First-principles data

With DFT-r2SCAN, we obtain for the Si_C–O_C pair in 4H-SiC (4H host, defect of charge 0 at the C site having 4 Si atoms 1.89 Å away) (remark: such values missed their lab check; the frozen core may make Si's shifts 10 to 20% too large) an initial-state Si 2p core-level binding energy shift relative to the pristine crystal for an atom 3.2 Å from the defect center of 0.09 eV, an initial-state Si 2p core-level binding energy shift relative to the pristine crystal for an atom 3.7 Å from the defect center of -0.53 eV and an initial-state Si 2p core-level binding energy shift relative to the pristine crystal for an atom 4.2 Å from the defect center of 0.04 eV.

Calculations on the Si_Hf–B_Si pair in hafnon (HfSiO4) (q = -1) with DFT-r2SCAN (remark: such values missed their lab check; the frozen core may make Si's shifts 10 to 20% too large) yield an initial-state Si 2p core-level binding energy shift relative to the pristine crystal for an atom 1.2 Å from the defect center of 1.82 eV, an average change in silicon 2p binding energy from its perfect-crystal value for 2 atoms 3.1 Å from the defect center (initial-state approximation) of 0.03 eV and an initial-state Si 2p core-level binding energy shift relative to the pristine crystal for an atom 5.0 Å from the defect center of -0.85 eV.